Simulation summary

We ran r²SCAN on Si: the Si(001) surface with 1 Br, 1 Cl, 1 Si and 1 H added, structure 3d7312 and found that its total energy change from the initial state is -0.52 eV.